Simulation summary

Electron carriers in half-Heusler MgCuSb was studied in HSE06+SOC, where its Seebeck coefficient at 600 K and a carrier concentration of 1e+18 cm⁻³ equals -1 uV/K, its Seebeck coefficient at 600 K and a carrier concentration of 1e+19 cm⁻³ equals -1 uV/K, its Seebeck coefficient at 600 K and a carrier concentration of 1e+20 cm⁻³ equals -4 uV/K and its Seebeck coefficient at 600 K and a carrier concentration of 1e+21 cm⁻³ equals -21 uV/K.
Within HSE06+SOC, electron carriers in orthorhombic Tl3VO4 (Imm2) is found to have a Seebeck coefficient at 600 K and a carrier concentration of 1e+18 cm⁻³ of -717 uV/K, a Seebeck coefficient at 600 K and a carrier concentration of 1e+19 cm⁻³ of -519 uV/K, a Seebeck coefficient at 600 K and a carrier concentration of 1e+20 cm⁻³ of -324 uV/K and a Seebeck coefficient at 600 K and a carrier concentration of 1e+21 cm⁻³ of -144 uV/K.
Within HSE06+SOC, holes in orthorhombic BaF2 (Pnma) (remark: The holes are so heavy that they may hop rather than move in bands, which the calculation assumes) is found to have a Seebeck coefficient at 600 K and a carrier concentration of 1e+18 cm⁻³ of 854 uV/K, a Seebeck coefficient at 600 K and a carrier concentration of 1e+19 cm⁻³ of 656 uV/K, a Seebeck coefficient at 600 K and a carrier concentration of 1e+20 cm⁻³ of 457 uV/K and a Seebeck coefficient at 600 K and a carrier concentration of 1e+21 cm⁻³ of 262 uV/K.
Within HSE06+SOC, electrons in AgAuO2 (P21/c) is found to have a Seebeck coefficient at 600 K and a carrier concentration of 1e+18 cm⁻³ of -640 uV/K, a Seebeck coefficient at 600 K and a carrier concentration of 1e+19 cm⁻³ of -442 uV/K, a Seebeck coefficient at 600 K and a carrier concentration of 1e+20 cm⁻³ of -248 uV/K and a Seebeck coefficient at 600 K and a carrier concentration of 1e+21 cm⁻³ of -82 uV/K.
Within HSE06+SOC, hole carriers in Engel's salt (KMgH9C2O10) (remark: The holes are so heavy that they may hop rather than move in bands, which the calculation assumes) is found to have a Seebeck coefficient at 600 K and a carrier concentration of 1e+18 cm⁻³ of 802 uV/K, a Seebeck coefficient at 600 K and a carrier concentration of 1e+19 cm⁻³ of 604 uV/K, a Seebeck coefficient at 600 K and a carrier concentration of 1e+20 cm⁻³ of 405 uV/K and a Seebeck coefficient at 600 K and a carrier concentration of 1e+21 cm⁻³ of 199 uV/K.
Hole carriers in orthorhombic Zr3N4 was studied in r²SCAN+SOC, where its Seebeck coefficient at 600 K and a carrier concentration of 1e+18 cm⁻³ equals 585 uV/K, its Seebeck coefficient at 600 K and a carrier concentration of 1e+19 cm⁻³ equals 388 uV/K, its Seebeck coefficient at 600 K and a carrier concentration of 1e+20 cm⁻³ equals 205 uV/K and its Seebeck coefficient at 600 K and a carrier concentration of 1e+21 cm⁻³ equals 84 uV/K.
Within r²SCAN+SOC, hole carriers in triclinic Fe3Al2Si3 (P-1) (remark: The undoped crystal's own electrons and holes change the coefficient by 10 μV/K or more up to 10¹⁹ per cm³ at 600 K and up to 10²⁰ at 900 K, and the second set's often at heavier doping and lower temperature too. Those values hang on the gap, and on giving electrons and holes the same relaxation time. HSE06 gives these bands a gap of 1.00 eV) is found to have a Seebeck coefficient at 600 K and a carrier concentration of 1e+18 cm⁻³ of 298 uV/K, a Seebeck coefficient at 600 K and a carrier concentration of 1e+19 cm⁻³ of 346 uV/K, a Seebeck coefficient at 600 K and a carrier concentration of 1e+20 cm⁻³ of 242 uV/K and a Seebeck coefficient at 600 K and a carrier concentration of 1e+21 cm⁻³ of 88 uV/K.
Hole carriers in trigonal CaPtTeO6 (P312) was studied in HSE06+SOC (remark: The holes are so heavy that they may hop rather than move in bands, which the calculation assumes), where its Seebeck coefficient at 600 K and a carrier concentration of 1e+18 cm⁻³ equals 836 uV/K, its Seebeck coefficient at 600 K and a carrier concentration of 1e+19 cm⁻³ equals 637 uV/K, its Seebeck coefficient at 600 K and a carrier concentration of 1e+20 cm⁻³ equals 439 uV/K and its Seebeck coefficient at 600 K and a carrier concentration of 1e+21 cm⁻³ equals 240 uV/K.
Hole carriers in rhombohedral KScO2 (R-3m) was studied in HSE06+SOC, where its Seebeck coefficient at 600 K and a carrier concentration of 1e+18 cm⁻³ equals 787 uV/K, its Seebeck coefficient at 600 K and a carrier concentration of 1e+19 cm⁻³ equals 589 uV/K, its Seebeck coefficient at 600 K and a carrier concentration of 1e+20 cm⁻³ equals 393 uV/K and its Seebeck coefficient at 600 K and a carrier concentration of 1e+21 cm⁻³ equals 212 uV/K.
Within r²SCAN+SOC, electrons in Ca4Bi6O13 (Amm2) is found to have a Seebeck coefficient at 600 K and a carrier concentration of 1e+18 cm⁻³ of -605 uV/K, a Seebeck coefficient at 600 K and a carrier concentration of 1e+19 cm⁻³ of -407 uV/K, a Seebeck coefficient at 600 K and a carrier concentration of 1e+20 cm⁻³ of -209 uV/K and a Seebeck coefficient at 600 K and a carrier concentration of 1e+21 cm⁻³ of -40 uV/K.
Within r²SCAN+SOC, hole carriers in orthorhombic Cd3Zn2TeSe4 (Imm2) (remark: The undoped crystal's own electrons and holes change the coefficient by 10 μV/K or more up to 10¹⁸ per cm³ at 900 K, and the second set's often at heavier doping and lower temperature too. Those values hang on the gap, and on giving electrons and holes the same relaxation time. r2SCAN usually makes a gap too narrow. HSE06 gives these bands a gap of 1.21 eV) is found to have a Seebeck coefficient at 600 K and a carrier concentration of 1e+18 cm⁻³ of 570 uV/K, a Seebeck coefficient at 600 K and a carrier concentration of 1e+19 cm⁻³ of 373 uV/K, a Seebeck coefficient at 600 K and a carrier concentration of 1e+20 cm⁻³ of 177 uV/K and a Seebeck coefficient at 600 K and a carrier concentration of 1e+21 cm⁻³ of 32 uV/K.
Within HSE06+SOC, electrons in Mg3In2S6 (R3) is found to have a Seebeck coefficient at 600 K and a carrier concentration of 1e+18 cm⁻³ of -422 uV/K, a Seebeck coefficient at 600 K and a carrier concentration of 1e+19 cm⁻³ of -230 uV/K and a Seebeck coefficient at 600 K and a carrier concentration of 1e+20 cm⁻³ of -81 uV/K.
Electron carriers in rhombohedral ZrBr (R-3m) was studied in r²SCAN+SOC (remark: The undoped crystal's own electrons and holes change the coefficient by 10 μV/K or more up to 10²¹ per cm³ at 300 K, up to 10²¹ at 600 K and up to 10²¹ at 900 K, and the second set's often at heavier doping and lower temperature too. Those values, of which some even have their sign reversed, hang on the gap, and on giving electrons and holes the same relaxation time. r2SCAN usually makes a gap too narrow. HSE06 gives these bands a gap of 0.14 eV), where its Seebeck coefficient at 600 K and a carrier concentration of 1e+18 cm⁻³ equals -11 uV/K, its Seebeck coefficient at 600 K and a carrier concentration of 1e+19 cm⁻³ equals -14 uV/K, its Seebeck coefficient at 600 K and a carrier concentration of 1e+20 cm⁻³ equals -40 uV/K and its Seebeck coefficient at 600 K and a carrier concentration of 1e+21 cm⁻³ equals -150 uV/K.
Within HSE06+SOC, electron carriers in α-quartz BeF2 is found to have a Seebeck coefficient at 600 K and a carrier concentration of 1e+18 cm⁻³ of -527 uV/K, a Seebeck coefficient at 600 K and a carrier concentration of 1e+19 cm⁻³ of -331 uV/K and a Seebeck coefficient at 600 K and a carrier concentration of 1e+20 cm⁻³ of -149 uV/K.
Holes in Ge3(PO4)F3 (P1) was studied in r²SCAN+SOC, where its Seebeck coefficient at 600 K and a carrier concentration of 1e+18 cm⁻³ equals 735 uV/K, its Seebeck coefficient at 600 K and a carrier concentration of 1e+19 cm⁻³ equals 537 uV/K, its Seebeck coefficient at 600 K and a carrier concentration of 1e+20 cm⁻³ equals 342 uV/K and its Seebeck coefficient at 600 K and a carrier concentration of 1e+21 cm⁻³ equals 164 uV/K.
Within HSE06+SOC, electrons in BaB2O4 (R3c) is found to have a Seebeck coefficient at 600 K and a carrier concentration of 1e+18 cm⁻³ of -500 uV/K, a Seebeck coefficient at 600 K and a carrier concentration of 1e+19 cm⁻³ of -304 uV/K and a Seebeck coefficient at 600 K and a carrier concentration of 1e+20 cm⁻³ of -129 uV/K.